Computed values

When Se-substitutional S in freestanding ML 1T-PtSe2 is calculated with HSE (remark: a hybrid suits the metal reservoir poorly; a lower bound, as the guest's own compounds aren't counted; not checked against measurements), the formation energy when neutral (Pt-rich, with S from α-S) is -0.69 eV and the formation energy when neutral (Se-rich, with S from α-S) is 0.09 eV.
We ran GGA-PBEsol on cleavage on the (0001) plane of Co (P63/mmc) (cut between atomic planes 1.98 Å apart) and found that its density of broken bonds is 57.4 per nm² and its longitudinal elastic stiffness along the plane's normal is 471 GPa.
We ran RPBE ΔSCF on r²SCAN+rVV10 geometries on a surface Ti atom (bonded to 5 N, and to Cl of the adsorbate; 0.1 Å above the adsorbate-free surface's top heavy atom) beside reacted ClF3 (split into Cl (on Ti) and 3 × F (on Ti)) on bare, unpassivated (100) TiN (adsorbate coverage of 0.86 per nm²) (remark: its lab check passed, but had no case like this; other products may be lower) and found that its core-level Ti 2p3/2 binding-energy shift (relative to the substrate's own line) is 0.58 eV.
When the etch step (*O)2(*SiH)SiF + HF(g) + H2O(g) → (*O)2SiF2 + *SiH2 + H2O(g) (HF breaking the Si-Si dimer bond, with H2O as the proton's relay; O inserted in two of its back bonds) on (2×1)-reconstructed Si(100) carrying one H on every dimer atom (cell area 1.18 nm²) is calculated with r²SCAN+rVV10 (remark: not checked against measurements), the co-adsorption energy of both molecules before reaction (negative if bound) is -0.88 eV, the reaction energy (from the separated reactants to the separated products) is -1.99 eV, the reaction energy (from the separated reactants to the adsorbed products, before desorption) is -2.23 eV and the desorption energy of the gaseous product is 0.24 eV.
We ran RPBE on r²SCAN geometries on dissolved Ti in NiAl (Pm-3m) (rich limits set by the pure elements or spontaneous vacancies, ignoring other compounds) (remark: the same calculation in r2SCAN missed its lab check; this route is in doubt) and found that its equilibrium activation energy of diffusion by Ni vacancies, from its most stable site (Ni-rich) is 6.01 eV, its equilibrium activation energy of diffusion by Al vacancies, from its most stable site (Ni-rich) is 2.43 eV, its equilibrium activation energy of diffusion by Ni vacancies, from its most stable site (Al-rich) is 2.89 eV and its equilibrium activation energy of diffusion by Al vacancies, from its most stable site (Al-rich) is 3.47 eV.
We ran r²SCAN on HSE06 geometries on the point defect Mn_In in cubic In2O3 (charge +1, spin 3/2, on the In site with 6 O at a mean 2.18 Å, about S6 symmetry, nucleus: Mn with 6 O at 1.96 Å, part of the defect and with the most spin) and found that its net spin on the atom (in its Voronoi cell) is 2.982 electrons.
When the reaction O-H* + Ti(NMe2)4 → O-Ti(NMe2)3* + HNMe2 (Ti(NMe2)4 = tetrakis(dimethylamido)titanium) at a full inhibitor layer of acetic acid (bound by AcOH + OH* → C2H3O2* + H2O; 3.4 per nm²), less one molecule per cell, on amorphous SiO2 with 4.1 OH per nm² (1.45 nm² cell) is calculated with optB88-vdW//r²SCAN+rVV10 (remark: not checked against measurements; from a constrained structure, not a true saddle; one patch of a glass that a learned potential made; the slab has a lower form), the transition-state energy (relative to the separated reactants) is -1.12 eV, the activation barrier (from the adsorbed state) is -0.03 eV and the shift of the transition-state energy by the inhibitor (inhibited less uninhibited surface, each at its best site) is 0.53 eV.
We ran r²SCAN on the point defect Se_O in beta-Ga2O3 (C2/m) (charge 0, on the O site with 3 Ga at 1.84 to 1.94 Å, atom: O with 3 Ga at 1.82 to 1.91 Å, 3.2 Å from the defect) and found that its Bader charge of O (ground state) is -1.29 e and its change in the Bader charge of O (from the perfect crystal) is 0.01 e.
When one O atom captured by the B monovacancy in TiB2 (P6/mmm) (O adjacent to 1 B, including the cost of creating the vacancy, H2O as O source with H2 as by-product, elemental reservoir for the removed B) is calculated with r²SCAN+rVV10 on rescaled r²SCAN geometries (remark: not checked against measurements), the solution energy (without zero-point energy) is 4.87 eV and the solution energy (with zero-point energy from r2SCAN) is 4.66 eV.
When gaseous OsF5 (name: osmium pentafluoride) is calculated with ωB97M-V without VV10//ωB97X-D3(BJ), the dipole moment is 0.80 D.
We ran r²SCAN+rVV10//rev-vdW-DF2 on CH2CHCH2-precovered Rh(111) (2.0 CH2CHCH2 per nm²) with adsorbed H2 (A = 1.01 nm²) (remark: the same calculation in rev-vdW-DF2 missed its lab check on clean surfaces; it may split as it lands; the slab's lower magnetic state isn't used) and found that its adsorption energy (negative if bound) is -0.58 eV and its change in adsorption energy from the clean surface (positive if weaker) is 0.07 eV.
When Br2 on a free-standing MoS2 monolayer (associative (non-dissociative) adsorption at 0.72 nm⁻²) is calculated with r²SCAN+rVV10, the net Bader charge on the adsorbate is -0.11 e and the vacuum level shift on adsorption is 0.44 eV.